HISS predicts that the (101̄1) surface of Y₄Pd₂Ag in R3̄m (film thickness 8.4 Å) has a workfunction of 2.8 eV.
vdW-DF-cx predicts that the (010) surface of V₃Cr in Immm (film thickness 8.3 Å) has a workfunction of 4.4 eV.
HSE12s gives the (101) surface of Sr₂Ag in I4/mcm (film thickness 10.5 Å) a workfunction of 2.6 eV.
PBEsol predicts that the (111) surface of L12 TaRh₃ in Pm3̄m (film thickness 6.7 Å) has a workfunction of 5.1 eV.
HSE06 gives the (101) surface of Sc₂BiO₂ in I4/mmm (film thickness 10.5 Å) (remark: doubtful) a workfunction of 2.6 eV.
optB86b-vdW predicts that a sheet of KOsOBr4 has a workfunction of 6.4 eV.
HSE06 predicts that the (001) surface of Rh₄InSe₈ in F4̄3m (film thickness 5.3 Å) has a workfunction of 5.3 eV.
HSE06 predicts that the (001) surface of Ni₈Sb in I4/mmm (film thickness 5.4 Å) (remark: doubtful: the cells may be in different spin or electronic states, so their differences needn't come from the stated change) has a workfunction of 4.5 eV.
r²SCAN gives a (110)-oriented slab of CaMgYZn (roughly 10 Å in thickness, outermost Ca sites occupied by Li) a workfunction of 3.3 eV.
HSE06 predicts that the (100) surface of PtNi₄Cu₄ in I4/mmm (film thickness 3.8 Å) (remark: doubtful) has a workfunction of 4.3 eV.
HSE12s gives the (010) surface of PdTeSe in P2₁/m (film thickness 5.9 Å) a workfunction of 5.3 eV.
rMS-RPBEl predicts that the (112̄0) surface of HfTaB₄ in P6/mmm (film thickness 6.2 Å) has a workfunction of 4.5 eV.
vdW-DF gives the (101) surface of MoSi2-type Au2Al in I4/mmm (9.3 Å film) a workfunction of 4.5 eV.
BEEF-vdW predicts that the (100) surface of Mg₂ZnN₂ in C2/m (film thickness 4.6 Å) (remark: doubtful) has a workfunction of 4.2 eV.
r2SCAN+D3(BJ) predicts that the (110) surface of Zr₄CN₃ in P4/mmm (film thickness 9.2 Å) has a workfunction of 2.3 eV.
v2-sregTM predicts that the (100) surface of BaPd₂GaSb in P4/nmm (film thickness 4.6 Å) has a workfunction of 3.2 eV.